According to PBE, Y2InN3 [P-3m1] has a me* of 0.43 mₑ.